Simulation summary

* Cs2 S1 Se2 Si1 [C2/m]: r²SCAN+rVV10 Si–S nearest-neighbor distance 2.21 angstrom, Si–Se nearest-neighbor distance 2.22 angstrom, Cs–Se nearest-neighbor distance 3.52 angstrom
* B2 Ba2 Fe2 Mg1 O18 P4 [P-1]: r²SCAN+U B–O nearest-neighbor distance 1.39 angstrom, P–O nearest-neighbor distance 1.50 angstrom, Mg–O nearest-neighbor distance 1.94 angstrom, Fe–O nearest-neighbor distance 1.97 angstrom, Ba–O nearest-neighbor distance 2.72 angstrom
* alpha-LuAlB4: r2SCAN shortest B–B bond length 1.71 angstrom, Al–B nearest-neighbor distance 2.26 angstrom, Lu–B nearest-neighbor distance 2.58 angstrom
* C6H14N8O4S2 [C2/c]: r²SCAN+rVV10 H–N nearest-neighbor distance 1.02 angstrom, C–O nearest-neighbor distance 1.25 angstrom, C–N nearest-neighbor distance 1.31 angstrom, C–S nearest-neighbor distance 1.69 angstrom
* Ba2 Bi1 S5 Sc1 [Cmc2_1]: r²SCAN+rVV10 Sc–S nearest-neighbor distance 2.54 angstrom, Bi–S nearest-neighbor distance 2.66 angstrom, Ba–S nearest-neighbor distance 3.02 angstrom
* Cr1 Ni2 O24 P6 Ti3 [R3]: r²SCAN+U P–O nearest-neighbor distance 1.50 angstrom, Ti–O nearest-neighbor distance 1.86 angstrom, Cr–O nearest-neighbor distance 1.93 angstrom, Ni–O nearest-neighbor distance 2.11 angstrom
* Mo1 Ta1 W4 [P-3m1]: r2SCAN shortest W–W bond length 2.74 angstrom, Ta–Mo nearest-neighbor distance 2.75 angstrom
* In6 Zn7 [R-3m]: r2SCAN shortest Zn–Zn bond length 2.49 angstrom, Zn–In nearest-neighbor distance 2.98 angstrom, shortest In–In bond length 3.14 angstrom
* CaNi4Ge [Cmmm]: r2SCAN Ni–Ge nearest-neighbor distance 2.41 angstrom, shortest Ni–Ni bond length 2.44 angstrom, Ca–Ni nearest-neighbor distance 2.81 angstrom
* Li4 Pb1 Sn1 Sr2 [Pmm2]: r2SCAN shortest Li–Li bond length 2.82 angstrom, Li–Sn nearest-neighbor distance 2.84 angstrom, Li–Pb nearest-neighbor distance 2.87 angstrom, Li–Sr nearest-neighbor distance 3.46 angstrom, Sr–Pb nearest-neighbor distance 3.47 angstrom
* C14H20MnN2O10 [P-1]: r²SCAN+rVV10 H–O nearest-neighbor distance 0.99 angstrom, H–C nearest-neighbor distance 1.08 angstrom, C–O nearest-neighbor distance 1.25 angstrom, N–C nearest-neighbor distance 1.35 angstrom, Mn–O nearest-neighbor distance 2.14 angstrom
* Ge2 La6 P1 S3 [C2/m]: r²SCAN+rVV10 La–Ge nearest-neighbor distance 2.99 angstrom, La–P nearest-neighbor distance 3.00 angstrom, La–S nearest-neighbor distance 3.02 angstrom
* Ni2 Pr7 Si5 [Pnma]: r2SCAN Ni–Si nearest-neighbor distance 2.37 angstrom, Pr–Ni nearest-neighbor distance 2.92 angstrom, Pr–Si nearest-neighbor distance 3.04 angstrom
* C12H13CdNO6S2 [P2_1]: r²SCAN+rVV10 N–H nearest-neighbor distance 1.02 angstrom, H–C nearest-neighbor distance 1.08 angstrom, C–O nearest-neighbor distance 1.25 angstrom, shortest C–C bond length 1.39 angstrom, O–S nearest-neighbor distance 1.44 angstrom, C–S nearest-neighbor distance 1.76 angstrom
* Ga3 La5 [C2/m]: r2SCAN shortest Ga–Ga bond length 2.77 angstrom, La–Ga nearest-neighbor distance 3.13 angstrom
* Ir7 Si6 Y4 [Im-3m]: r2SCAN Ir–Si nearest-neighbor distance 2.50 angstrom, Y–Ir nearest-neighbor distance 2.92 angstrom
* Ga3 Ge2 In3 Zn1 [P-62m]: r2SCAN Ga–Ge nearest-neighbor distance 2.73 angstrom, Zn–Ga nearest-neighbor distance 2.76 angstrom, Zn–In nearest-neighbor distance 2.85 angstrom
* Li4CrSnO6 [C2]: r²SCAN+U Cr–O nearest-neighbor distance 1.85 angstrom, Li–O nearest-neighbor distance 1.99 angstrom, Sn–O nearest-neighbor distance 2.04 angstrom
* Co1 Fe1 Mn2 N4 [I-4]: r2SCAN Mn–N nearest-neighbor distance 1.86 angstrom, Co–N nearest-neighbor distance 1.93 angstrom, Fe–N nearest-neighbor distance 1.94 angstrom
* Ca2Cu3InGe4 [P-4m2]: r2SCAN Cu–Ge nearest-neighbor distance 2.37 angstrom, In–Ge nearest-neighbor distance 2.66 angstrom, Ca–Cu nearest-neighbor distance 3.15 angstrom
* ordered CaIn0.2Ga0.8 [P4/mmm]: r2SCAN Ca–Ga nearest-neighbor distance 3.16 angstrom, Ca–In nearest-neighbor distance 3.31 angstrom
* I1 La3 O8 [Cmcm]: r2SCAN I–O nearest-neighbor distance 1.86 angstrom, La–O nearest-neighbor distance 2.33 angstrom
* barium nickel tantalate (Ba3NiTa2O9) [P-3m1]: r²SCAN+U Ta–O nearest-neighbor distance 1.93 angstrom, Ni–O nearest-neighbor distance 2.11 angstrom, Ba–O nearest-neighbor distance 2.87 angstrom
* Cu1 Ga2 Pd1 Sr1 [I-4m2]: r2SCAN Cu–Ga nearest-neighbor distance 2.50 angstrom, Pd–Ga nearest-neighbor distance 2.50 angstrom, Sr–Pd nearest-neighbor distance 3.34 angstrom